Within MACE-MPA-0 (machine-learned potential), a neutral Al-site vacancy (VAl) (site 1 of 4) in Al$_{7}$PSb$_{6}$ (space group No. 119) (28-atom cell, chemical potentials of the pure elements) is found to have a defect formation enthalpy ΔH$_{f}$ of 1.81 eV. A neutral S vacancy in Sc4InS2 (space group Cmcm) (28-atom cell, from the pure elements) was studied in PET-OMat-S (machine-learned potential), where its defect formation enthalpy ΔH$_{f}$ equals 4.44 eV. A neutral Ra-site vacancy (VRa) in Ra$_{2}$MgF$_{6}$ (space group No. 139) (45-atom cell, chemical potentials of the pure elements) was studied in LDA (remark: doubtful: it includes the strain energy of another functional's geometry), where its defect formation enthalpy ΔH$_{f}$ equals 13.46 eV. A neutral Zn vacancy (site 2 of 7) in HgZn7S8 (space group P3m1) (48-atom cell, from the pure elements) was studied in PBEsol, where its defect formation enthalpy ΔH$_{f}$ equals 3.64 eV. A neutral Si-site vacancy (VSi) (5-fold site) in YIr$_{2}$Si$_{2}$ (space group No. 129) (30-atom cell, chemical potentials of the pure elements) was studied in PET-OMat-S (machine-learned potential), where its defect formation enthalpy ΔH$_{f}$ equals 3.65 eV. Within WC, a neutral Ag-on-Mg antisite (AgMg) in Ba$_{3}$MgAg$_{2}$ (space group No. 123) (24-atom cell, chemical potentials of the pure elements) (remark: doubtful: it includes the strain energy of another functional's geometry) is found to have a defect formation enthalpy ΔH$_{f}$ of 0.17 eV. Within PET-OMAD-S (machine-learned potential), a neutral Cu-on-Hf antisite in HfCu4Al (space group F-43m) (48-atom cell, from the pure elements) is found to have a defect formation enthalpy ΔH$_{f}$ of 0.54 eV. Within r2SCAN+rVV10, a neutral Co-site vacancy (VCo) (next to 11 Co and 1 Ta) in TaCo$_{8}$ (space group No. 139) (27-atom supercell, Ta-rich conditions) (remark: doubtful: it includes the strain energy of another functional's geometry) is found to have a defect formation enthalpy ΔH$_{f}$ of 1.80 eV. Within LDA, a neutral As-site vacancy (VAs) in Zr$_{5}$Si$_{2}$As (space group No. 69) (32-atom cell, chemical potentials of the pure elements) (remark: doubtful: it includes the strain energy of another functional's geometry) is found to have a defect formation enthalpy ΔH$_{f}$ of 5.73 eV. A neutral S-on-Mo antisite (SMo) in WMo$_{2}$S$_{6}$ (space group No. 8) (36-atom cell, chemical potentials of the pure elements) was studied in HSE06+D3(BJ) (remark: doubtful: it includes the strain energy of another functional's geometry), where its defect formation enthalpy ΔH$_{f}$ equals 6.45 eV. Within BEEF-vdW, a neutral Hf-site vacancy (VHf) (next to 2 S, 2 Se and 2 Te) in Hf$_{4}$SSe$_{6}$Te (space group No. 8) (36-atom cell, chemical potentials of the pure elements) (remark: doubtful: it includes the strain energy of another functional's geometry) is found to have a defect formation enthalpy ΔH$_{f}$ of 5.45 eV. A neutral Cu-site vacancy (VCu) (site 4 of 5) in SrMgCu$_{10}$ (space group No. 47) (24-atom cell, chemical potentials of the pure elements) was studied in r2SCAN, where its defect formation enthalpy ΔH$_{f}$ equals 0.64 eV. A neutral Co-on-Ni antisite (CoNi) in Ti$_{2}$CoNiSi$_{2}$ (space group No. 26) (24-atom cell, chemical potentials of the pure elements) was studied in r2SCAN, where its defect formation enthalpy ΔH$_{f}$ equals 0.27 eV. Within r2SCAN, a neutral Cu-site vacancy (VCu) (site 2 of 4) in Ag$_{2}$Cu$_{7}$Al$_{3}$ (space group No. 44) (36-atom cell, chemical potentials of the pure elements) is found to have a defect formation enthalpy ΔH$_{f}$ of 0.76 eV. Within HSE06, a neutral In-on-Cd antisite in spinel CdIn2Se4 (space group Fd-3m) (28-atom cell, from the pure elements) (remark: doubtful: it includes the strain energy of another functional's geometry) is found to have a defect formation enthalpy ΔH$_{f}$ of 0.87 eV. A neutral S vacancy in BaZnOS (space group Pca21) (32-atom cell, from the pure elements) was studied in r2SCAN, where its defect formation enthalpy ΔH$_{f}$ equals 3.75 eV. Within HSE06, a neutral W-on-Ta antisite (WTa) (site 1 of 2) in a sheet of Ta$_{2}$WMo$_{2}$S$_{10}$ (30-atom cell, chemical potentials of the pure elements) (remark: doubtful: it includes the strain energy of another functional's geometry) is found to have a defect formation enthalpy ΔH$_{f}$ of 0.90 eV. A neutral Mo-on-Ru antisite (MoRu) (next to 3 Mo, 8 Ru and 1 W) in ordered W$_{0.25}$Mo$_{0.75}$Ru$_{3}$ (space group No. 187) (48-atom cell, chemical potentials of the pure elements) was studied in PET-OMat-S (machine-learned potential), where its defect formation enthalpy ΔH$_{f}$ equals 0.49 eV. Within PBEsol, a neutral Ca-site vacancy (VCa) (20-fold site) in Ca$_{3}$Ag$_{2}$Zn$_{7}$ (space group No. 12) (36-atom cell, chemical potentials of the pure elements) is found to have a defect formation enthalpy ΔH$_{f}$ of 2.56 eV. Within rev-vdW-DF2, a neutral Se-site vacancy (VSe) (next to 1 Cd, 2 Hg and 1 Zn) in CdHgZn$_{2}$Se$_{4}$ (space group No. 6) (32-atom cell, chemical potentials of the pure elements) (remark: doubtful: it includes the strain energy of another functional's geometry) is found to have a defect formation enthalpy ΔH$_{f}$ of 0.74 eV. Within r2SCAN, a neutral Ni-on-Pt antisite (NiPt) in CaNiPt$_{3}$O$_{8}$ (space group No. 166) (26-atom cell, chemical potentials of the pure elements) is found to have a defect formation enthalpy ΔH$_{f}$ of -0.66 eV. A neutral Te-site vacancy (VTe) (site 2 of 4) in Ba$_{2}$GeTe$_{5}$ (space group No. 8) (32-atom cell, chemical potentials of the pure elements) was studied in r2SCAN (remark: doubtful: it includes the strain energy of another functional's geometry), where its defect formation enthalpy ΔH$_{f}$ equals 0.09 eV. A neutral Cs-site vacancy (VCs) in Cs$_{2}$TcCl$_{4}$I$_{2}$ (space group No. 139) (36-atom cell, chemical potentials of the pure elements) was studied in PBEsol, where its defect formation enthalpy ΔH$_{f}$ equals 3.69 eV. Within optPBE-vdW, a neutral Ru-on-Ni antisite (RuNi) in BaNiRuGe$_{2}$ (space group No. 119) (25-atom cell, chemical potentials of the pure elements) (remark: doubtful: it includes the strain energy of another functional's geometry) is found to have a defect formation enthalpy ΔH$_{f}$ of 0.40 eV.